crystal & symmetry & case & functional & remark & result \\
\hline
Si$_{3}$N$_{4}$ with an amorphous structure & - & reaction Si-N + H2 → Si-H + H-N of one molecule with one Si-N bond, at the TS geometry, for one 1.75 Å bond chosen as representative, with 4 N around the Si under attack and 3 Si around the leaving N, at 113° and 123° to the bond & r2SCAN+rVV10 & a learned potential made the glass; the attacked bond doesn't fully break & Bader charge of the attacked Si 3.08 e; Bader charge of the leaving N -2.14 e; Bader charge of the molecule's attacking H -0.56 e; Bader charge of the transferred H 0.34 e \\
ZrO$_{2}$ in the tetragonal P42/nmc phase with 25% cerium substitution on the cation sublattice & - & fully relaxed, single Zr$_{24}$Ce$_{8}$O$_{64}$ SQS & hybrid DFT (HSE06) & the same calculation in r2SCAN+rVV10 missed its lab check & mean static permittivity (at fixed strain) 49.9; lowest principal static permittivity (at fixed strain) 22.9; middle principal static permittivity (at fixed strain) 58.2; highest principal static permittivity (at fixed strain) 68.5 \\
H/Si(110) surface, H-covered everywhere but the reaction site & - & reaction B(CH3)3(g) → B(CH3)2* + CH3* (dissociative adsorption) at two bonded surface atoms (bare Si and bare Si), 1.25 nm² surface cell & r2SCAN+rVV10 & - & length of the new B-Si bond in the product 2.06 Å; length of the new C-Si bond in the product 1.89 Å \\
the gas-phase dissociation Cu(acac)(PF3) → Cu(acac) + PF3 & - & acac: acetylacetonato & r2SCAN-D4//ωB97X-D3(BJ) & not checked against measurements & bond dissociation energy at 0 K 1.82 eV \\
surface reaction Mo(NH)Cl(ads) → MoCl(ads) + NH(ads) on Mo/N-terminated β-Mo$_{2}$N(001) & - & - & harmonic transition-state theory on RPBE//rev-vdW-DF2 & - & log10 of the forward rate constant in s⁻¹ (200 °C) 0.8; log10 of the forward rate constant in s⁻¹ (300 °C) 3.0; log10 of the forward rate constant in s⁻¹ (400 °C) 4.6; log10 of the backward rate constant in s⁻¹ (300 °C, per site at unit coverages) 6.4 \\
amorphous Al$_{2}$O$_{3}$ film surface with an areal OH density of 7.2/nm² & - & MoCl5 adsorbed on a full inhibitor layer of butyl(dimethylamino)dimethylsilane (bound by SiMe2(nBu)(NMe2) + H* → SiC6H15* + C2H7N; 2.7 per nm²), 1.11 nm² supercell & optB88-vdW//r2SCAN+rVV10 & not checked against measurements; one patch of a glass that a learned potential made; the slab has a lower form & molecular adsorption energy (negative if bound) -0.83 eV \\
aqueous-phase silicon–nitrogen bond hydrolysis assisted by H$_{3}$PO$_{4}$ in silicon nitride modeled as the Si(NH$_{2}$)(OH)$_{2}$-NH$_{2}$ cluster & - & with 3 extra explicit water molecules and 1 M etchant, via an associative route & ωB97M-V/C-PCM//B3LYP-D4 & this method missed its lab check & Gibbs energy of the third intermediate relative to the separated reactants (adduct, 25 °C) -56.6 kJ/mol; Gibbs energy of the fourth transition state relative to the separated reactants (Si-N breaks, 25 °C) -36.0 kJ/mol; Gibbs energy of the product complex relative to the separated reactants (25 °C) -63.2 kJ/mol \\
hexagonal La$_{2}$O$_{3}$ & #164 & Mn$_\text{La}$ center, net magnetization 4 μB (q = 0), 5 μB (q = -1) & DFT (r2SCAN) & the carrier changes its orbital on the way; one vibration describes it poorly; the host also self-traps holes; from an extrapolated curve; such barriers missed their lab check, and real ones can be far lower & classical capture barrier from the configuration-coordinate curves (hole capture at charge -1) 0.04 eV; Marcus capture barrier (hole capture at charge -1) 0.00 eV \\
isolated Ir adatom on strained Ta(110) (in-plane ε$_{xx}$ = ε$_{yy}$ = −1.5%) & - & - & transition-state theory on r2SCAN+rVV10 & not checked against measurements & rate per path of hopping in the easiest direction (25 °C) 0.18 s⁻¹; rate per path of hopping in the easiest direction (100 °C) 70 s⁻¹; rate per path of hopping in the easiest direction (250 °C) 61000 s⁻¹; rate per path of hopping in the easiest direction (400 °C) 2.6e+06 s⁻¹ \\
4H-SiC(000$\bar{1}$) with bilayer-height steps and H termination away from the reaction site & - & reaction SiCl2(g) → SiCl2* (addition to dangling bonds; one Si atom bonds to the bare site) at a bare Si atom at a step's edge, adjacent Si-H group, surface supercell of 2.62 nm² & ωB97M-V//r2SCAN+rVV10 & not checked against measurements & reaction energy (from the separated reactants to the product) -1.79 eV \\
amorphous InZnO_x (In/Zn = 5/1) & - & O atom (bonded to 3 In and 1 Zn; 3.97 Å from the defect) at an O vacancy holding one H (charge -1; as H on metal; the missing O was bonded to 3 In; nearest metals In at 1.9 Å, In at 2.0 Å, In at 2.4 Å, In at 2.7 Å and Zn at 4.0 Å) & LAK on r2SCAN geometries & such values missed their lab check; a learned potential made the glass; the structure isn't a minimum in HSE06; it may ionize in a larger cell; metals trap two of the electrons, and in HSE06 such forms are almost never as stable as charge +1; the sign means little, as η is near 1 & quadrupole coupling C_Q of ¹⁷O -1.57 MHz \\
product adduct in the gas-phase ligand-exchange reaction of NbCl$_{5}$ with Zn(C$_{2}$H$_{5}$)$_{2}$ to give Nb(C$_{2}$H$_{5}$)Cl$_{4}$ and Zn(C$_{2}$H$_{5}$)Cl & - & singlet spin state & ωB97X-D3(BJ) & - & Zn-Cl distance (bond that the reaction forms) 2.35 Å; Zn-Cl Mayer bond order (bond that the reaction forms) 0.46 \\
gaseous Fe(CO) & - & name: carbonyliron & CCSD(T)//ωB97X-D3(BJ) & not checked against measurements & anion vertical detachment energy 1.14 eV \\
orthorhombic TiSi$_{2}$ & #70 & H hopping between interstitial positions, no tunneling, with a the shortest axis and c the longest, in the fastest direction, along [010] & PBEsol + harmonic transition-state theory on rescaled r2SCAN geometries and vibrations & not checked against measurements & log10 of the diffusivity in m²/s (100 °C) -12.4; log10 of the diffusivity in m²/s (400 °C) -9.6; log10 of the diffusivity in m²/s (800 °C) -8.2; activation energy of diffusion (Arrhenius slope at 400 °C) 0.48 eV; log10 of the diffusion prefactor D0 in m²/s (400 °C) -6.0 \\
polar orthorhombic (Pca21) HfO2 with Y on 6.25% of the cation sites and compensating vacancies on 1.56% of the O sites & - & (111) film at +1% biaxial strain, one quasi-random Hf30Y2O63 cell, single domain, axis 1 the long one and 3 along the polarization as counted from fluorite & DFT (r2SCAN) & not checked against measurements & piezoelectric constant e33 -1.18 C/m²; piezoelectric constant e31 -2.07 C/m²; piezoelectric constant e32 -1.49 C/m²; piezoelectric constant e15 -0.35 C/m²; piezoelectric constant e24 0.58 C/m² \\
reaction MoO2Br2(g) + 5 SiH2I2(g) → MoSi2(s) + SiBr2(g) + 2 SiO(g) + 5 H2(g) + 10 I(g) & - & - & optB88-vdW//rev-vdW-DF2 & this method missed its lab check, putting depositions too far uphill & electronic reaction energy 19.39 eV; reaction free energy with each gas at 1 bar (200 °C) 13.11 eV; reaction free energy with each gas at 1 bar (300 °C) 11.84 eV; reaction free energy with each gas at 1 bar (400 °C) 10.57 eV \\
aqueous conversion of [Sn(OH)2(H2O)] (distorted trigonal pyramidal, singlet) to [Sn(OH)2] (bent, singlet) & - & balanced with H2O(l) & ωB97M-V/SMD//B3LYP-D4 with no outer waters & not checked against measurements & standard Gibbs energy change at 25 °C 12.7 kJ/mol \\
HfCp2Me2 adsorbed on Mo(110), with half a layer of O in threefold hollows (2×1) & - & coverage 0.89 per nm², reacted: split into HfC11H13 (on O) and CH3 (on Mo), 1 Hf-C bond opened & vdW-DF2 & not checked against measurements; other products may be lower & reactive adsorption energy from the gas (negative if exothermic) -1.41 eV \\
Ru_Si defect 4.4 Å beneath the Co/Si-terminated (100) surface of CoSi & - & - & rev-vdW-DF2 & this method missed its lab check on pure metals; the clean slab may be magnetic & substitution energy (Ru taken from solid Ru, Si returned to solid Si) 2.69 eV \\
orthorhombic RuTaP & #62 & r2SCAN-optimized geometry with lattice parameters b < a < c & DFT (PBEsol) & - & ballistic conductance per area (across the (001) plane) 0.141 ×10¹⁵ S/m²; ballistic conductance per area (across the (100) plane) 0.203 ×10¹⁵ S/m²; ballistic conductance per area (across the (010) plane) 0.220 ×10¹⁵ S/m²; ballistic conductance per area (across the (110) plane) 0.221 ×10¹⁵ S/m²; ballistic conductance per area (across the (101) plane) 0.184 ×10¹⁵ S/m²; ballistic conductance per area (across the (011) plane) 0.210 ×10¹⁵ S/m² \\
O vacancy near the interface of nitrided SiO2 on Si(001) & - & 5.0 Å into the amorphous SiO2 from interface 1, total charge 0, reaction: Si-Si + H2 → Si-H + H-Si & HISS & one path at one site in one model; not checked against measurements & energy of the initial state relative to the neutral site alone and H2 in the gas 0.00 eV; energy of the transition state relative to the neutral site alone and H2 in the gas 2.51 eV; energy of the final state relative to the neutral site alone and H2 in the gas -0.01 eV \\
180° ferroelectric domain wall lying in the (11$\bar{2}$0) plane of wurtzite Al$_{0.833}$Gd$_{0.167}$N & - & armchair IDB, one random alloy configuration, 240 sites & PBEsol on r2SCAN+rVV10 geometries & not checked against measurements & wall energy 238 mJ/m² \\
orthorhombic NiSi & #62 & Cu$_\text{Ni}$ center & PBEsol + defect scattering theory & not checked against measurements & residual resistivity in the dilute limit (averaged over directions) 1.76 μΩ cm per at.% \\
dipolar dissociation (DD) channel e + AsO$_{2}$H → O⁻ + [As(O)H]⁺ + e (gas phase, rearranged cation) & - & - & r2SCAN-D4//ωB97X-D3(BJ) & not checked against measurements & thermochemical threshold energy at 0 K 10.53 eV \\